monoclinic CdMn2Br6 in C2/m by HSE06 => theoretical layer band gap 4.32 eV
rhombohedral ZrTeS in R3m by HSE06 => theoretical layer band gap 0.45 eV
monoclinic Ge3As2P in C2/m by HSE06 => theoretical layer band gap 2.16 eV
IrVTe4 in Cm by HSE06 => theoretical layer band gap 0.65 eV